According to r2SCAN meta-GGA, a neutral vacant N site in trigonal AlTi₃CN (P3̄m1, #164) (simulation box of 48 atoms) has a N(E) within ~0.4 eV of EF of 0.412 states/eV per atom. At the r2SCAN meta-GGA level, monoclinic W₂Ti₂C₃ (C2/m, #12) shows a V/N of 11.2 Å³ per atom.